Task: estimate the DFT-r2SCAN result for Tl<sub>2</sub>CaPtO<sub>6</sub> (P2<sub>1</sub>/c, no. 14).
Answer: avg. Bader charge (Tl) 1.50 e, avg. Bader charge (Ca) 1.60 e, avg. Bader charge (Pt) 1.71 e and avg. Bader charge (O) -1.05 e

Task: estimate the DFT-r2SCAN result for UCs2F8 (Imm2).
Answer: avg. Bader charge (Cs) 0.95 e, avg. Bader charge (U) 3.37 e and avg. Bader charge (F) -0.66 e

Task: estimate the DFT-r2SCAN result for Y<sub>3</sub>Ir<sub>2</sub>Zn (P4/mmm, no. 123).
Answer: avg. Bader charge (Y) 1.64 e, avg. Bader charge (Ir) -1.89 e and avg. Bader charge (Zn) -1.13 e

Task: estimate the DFT-HSE06 result for K<sub>3</sub>BiPu<sub>3</sub>Se<sub>8</sub> (R-3m, no. 166).
Answer: calculated band-gap energy 0.00 eV